{"compound": "LiLa2CuO2S2", "space_group": "P-4m2", "system": "neutral vacancy on the copper sublattice, 32-atom cell", "method": "DFT (PBEsol)", "mean outward shift of the defect site's first shell of neighbours [Å]": 0.113, "largest shift of a host atom [Å]": 0.123}
{"compound": "WMoCr", "space_group": "P3m1", "system": "neutral Cr vacancy (next to 3 Cr, 5 Mo and 6 W), 36-atom cell", "method": "DFT (r2SCAN)", "mean outward shift of the defect site's first shell of neighbours [Å]": -0.015, "largest shift of a host atom [Å]": 0.037}
{"compound": "Ag-In-Sn compound Ag15InSn4", "space_group": "P4/mmm", "system": "neutral indium-on-silver antisite defect (site 3 of 6), 40-atom cell", "method": "DFT (r2SCAN)", "mean outward shift of the defect site's first shell of neighbours [Å]": 0.044, "largest shift of a host atom [Å]": 0.088}
{"compound": "B2NP", "space_group": "R3m", "system": "neutral vacancy on the boron sublattice (site 1 of 4), 32-atom cell", "method": "DFT (r2SCAN)", "remark": "doubtful: the result may have an error that comes from the set-up or the analysis", "mean outward shift of the defect site's first shell of neighbours [Å]": 0.160}
{"compound": "Zr2TiNbN4 (zirconium titanium niobium nitride)", "space_group": "P4mm", "system": "neutral vacancy on the nitrogen sublattice (next to 1 Ti and 5 Zr), 32-atom cell", "method": "DFT (r2SCAN)", "mean outward shift of the defect site's first shell of neighbours [Å]": 0.025, "largest shift of a host atom [Å]": 0.072}
{"compound": "V-Rh-Al compound VRh6Al", "space_group": "P4/mmm", "system": "neutral aluminum-on-vanadium antisite defect, 32-atom cell", "method": "DFT (r2SCAN)", "mean outward shift of the defect site's first shell of neighbours [Å]": 0.024, "largest shift of a host atom [Å]": 0.047}
{"compound": "La3TiAl2O9 (lanthanum titanium aluminum oxide)", "space_group": "Cmmm", "system": "neutral vacancy on the aluminum sublattice, 30-atom cell", "method": "DFT (r2SCAN)", "mean outward shift of the defect site's first shell of neighbours [Å]": 0.143, "largest shift of a host atom [Å]": 0.341}
{"compound": "Y-Pt-Ga compound Y2PtGa8", "space_group": "P4/mmm", "system": "neutral vacancy on the gallium sublattice (site 2 of 3), 33-atom cell", "method": "DFT (r2SCAN)", "mean outward shift of the defect site's first shell of neighbours [Å]": -0.037, "largest shift of a host atom [Å]": 0.109}
{"compound": "Ba2IrO4 (barium iridium oxide)", "space_group": "P4/mmm", "system": "neutral vacancy on the oxygen sublattice, 28-atom cell", "method": "DFT (r2SCAN)", "remark": "not the ground state", "mean outward shift of the defect site's first shell of neighbours [Å]": 0.377, "largest shift of a host atom [Å]": 0.417}
{"compound": "Ca2MgRuO6 (calcium magnesium ruthenium oxide)", "space_group": "C2/m", "system": "neutral magnesium-on-ruthenium antisite defect, 40-atom cell", "method": "DFT (r2SCAN)", "mean outward shift of the defect site's first shell of neighbours [Å]": 0.114, "largest shift of a host atom [Å]": 0.313}
{"compound": "Cu4BiP10", "space_group": "R3m", "system": "neutral Bi-on-Cu antisite (3-fold site), 30-atom cell", "method": "DFT (r2SCAN)", "mean outward shift of the defect site's first shell of neighbours [Å]": 0.145, "largest shift of a host atom [Å]": 0.710}
{"compound": "La-Hf-Rh compound LaHfRh2", "space_group": "P4/mmm", "system": "neutral vacancy on the hafnium sublattice, 32-atom cell", "method": "DFT (r2SCAN)", "mean outward shift of the defect site's first shell of neighbours [Å]": 0.123, "largest shift of a host atom [Å]": 0.618}
{"compound": "Mn5Co6Si (manganese cobalt silicide)", "space_group": "Immm", "system": "neutral silicon-on-manganese antisite defect (site 1 of 3), 24-atom cell", "method": "DFT (r2SCAN)", "mean outward shift of the defect site's first shell of neighbours [Å]": -0.040, "largest shift of a host atom [Å]": 0.060}
{"compound": "Nb-Ru-Zn compound Nb4Ru5Zn", "space_group": "P4/mmm", "system": "neutral vacancy on the zinc sublattice, 40-atom cell", "method": "DFT (r2SCAN)", "mean outward shift of the defect site's first shell of neighbours [Å]": -0.022, "largest shift of a host atom [Å]": 0.089}
{"compound": "Ga2Al2PAs3", "space_group": "Cm", "system": "neutral vacancy on the gallium sublattice (site 3 of 3), 32-atom cell", "method": "DFT (r2SCAN)", "mean outward shift of the defect site's first shell of neighbours [Å]": -0.072, "largest shift of a host atom [Å]": 0.162}
{"compound": "Y-Sc-Ag-Cu compound YScAgCu", "space_group": "P4mm", "system": "neutral yttrium-on-scandium antisite defect, 32-atom cell", "method": "DFT (r2SCAN)", "mean outward shift of the defect site's first shell of neighbours [Å]": 0.093, "largest shift of a host atom [Å]": 0.134}
{"compound": "TaNbCN", "space_group": "P6_3mc", "system": "neutral vacancy on the carbon sublattice, 32-atom cell", "method": "DFT (r2SCAN)", "mean outward shift of the defect site's first shell of neighbours [Å]": -0.039, "largest shift of a host atom [Å]": 0.064}
{"compound": "In2Al5P3Sb4", "space_group": "Cm", "system": "neutral vacancy on the antimony sublattice (site 2 of 4), 42-atom cell", "method": "DFT (r2SCAN)", "mean outward shift of the defect site's first shell of neighbours [Å]": -0.471, "largest shift of a host atom [Å]": 0.742}
{"compound": "Ag7Al", "space_group": "Fm-3m", "system": "neutral Al vacancy, 32-atom cell", "method": "DFT (r2SCAN)", "mean outward shift of the defect site's first shell of neighbours [Å]": -0.012, "largest shift of a host atom [Å]": 0.012}
{"compound": "Cs4Cl3Br", "space_group": "Pm-3m", "system": "neutral bromine-on-chlorine antisite defect, 32-atom cell", "method": "DFT (r2SCAN)", "mean outward shift of the defect site's first shell of neighbours [Å]": 0.070, "largest shift of a host atom [Å]": 0.071}
{"compound": "BaMg3Ga2", "space_group": "P-1", "system": "neutral Mg vacancy (next to 3 Ga and 6 Mg), 36-atom cell", "method": "DFT (r2SCAN)", "mean outward shift of the defect site's first shell of neighbours [Å]": -0.053, "largest shift of a host atom [Å]": 0.310}
{"compound": "hP16-WB3", "space_group": "P63/mmc", "system": "neutral W vacancy (site 1 of 2), 48-atom cell", "method": "DFT (r2SCAN)", "mean outward shift of the defect site's first shell of neighbours [Å]": -0.048, "largest shift of a host atom [Å]": 0.065}
{"compound": "TiAlN2 (titanium aluminum nitride)", "space_group": "I-42d", "system": "neutral vacancy on the aluminum sublattice, 32-atom cell", "method": "DFT (r2SCAN)", "mean outward shift of the defect site's first shell of neighbours [Å]": 0.233, "largest shift of a host atom [Å]": 0.238}
{"compound": "Ca-Ag-In compound Ca2AgIn5", "space_group": "I4/mmm", "system": "neutral vacancy on the calcium sublattice, 32-atom cell", "method": "DFT (r2SCAN)", "mean outward shift of the defect site's first shell of neighbours [Å]": -0.118, "largest shift of a host atom [Å]": 0.137}
{"compound": "Hf8C5N3", "space_group": "R-3m", "system": "neutral vacancy on the hafnium sublattice (next to 4 C and 2 N), 32-atom cell", "method": "DFT (r2SCAN)", "mean outward shift of the defect site's first shell of neighbours [Å]": 0.097, "largest shift of a host atom [Å]": 0.131}
{"compound": "In2GaAlP4 (indium gallium aluminum phosphide)", "space_group": "Pc", "system": "neutral vacancy on the phosphorus sublattice (next to 1 Al, 2 Ga and 1 In), 32-atom cell", "method": "DFT (r2SCAN)", "mean outward shift of the defect site's first shell of neighbours [Å]": -0.050, "largest shift of a host atom [Å]": 0.864}
{"compound": "BaIn2Sb (barium indium antimonide)", "space_group": "P4mm", "system": "neutral vacancy on the indium sublattice, 32-atom cell", "method": "DFT (r2SCAN)", "mean outward shift of the defect site's first shell of neighbours [Å]": -0.050, "largest shift of a host atom [Å]": 0.089}
{"compound": "Zn2SSe", "space_group": "Pm", "system": "neutral vacancy on the sulfur sublattice (site 2 of 4), 32-atom cell", "method": "hybrid DFT (HSE06)", "mean outward shift of the defect site's first shell of neighbours [Å]": -0.165, "largest shift of a host atom [Å]": 0.615}
{"compound": "ScZn2", "space_group": "P-62m", "system": "neutral Zn vacancy (next to 6 Sc and 3 Zn), 27-atom cell", "method": "DFT (r2SCAN)", "mean outward shift of the defect site's first shell of neighbours [Å]": -0.042, "largest shift of a host atom [Å]": 0.109}
{"compound": "Hf2NbCr2C5 (hafnium niobium chromium carbide)", "space_group": "R3m", "system": "neutral niobium-on-hafnium antisite defect (site 1 of 2), 40-atom cell", "method": "DFT (PBEsol)", "remark": "doubtful", "mean outward shift of the defect site's first shell of neighbours [Å]": -0.032, "largest shift of a host atom [Å]": 0.237}
{"compound": "Ca2RhPdN (calcium rhodium palladium nitride)", "space_group": "P4/mmm", "system": "neutral calcium-on-palladium antisite defect, 40-atom cell", "method": "DFT (r2SCAN)", "remark": "doubtful: the result may have an error that comes from the set-up or the analysis", "mean outward shift of the defect site's first shell of neighbours [Å]": 0.024}
{"compound": "Ag2CuTiS4 (silver copper titanium sulfide)", "space_group": "I-42m", "system": "neutral vacancy on the titanium sublattice, 40-atom cell", "method": "DFT (r2SCAN)", "mean outward shift of the defect site's first shell of neighbours [Å]": -0.378, "largest shift of a host atom [Å]": 0.435}